When an unsupported slab model of β-Ga2O3(001) built from 3 cation layers of the C2/m crystal (indexed on a 12.2 × 3.0 × 5.8 Å cell, bare) is calculated with r²SCAN+rVV10 (remark: not checked against measurements; it may have no barrier to the lower form; only metastable), the effective coordination number (ECN) in cation layer 3, counting from the face with higher E_vac is 4.0.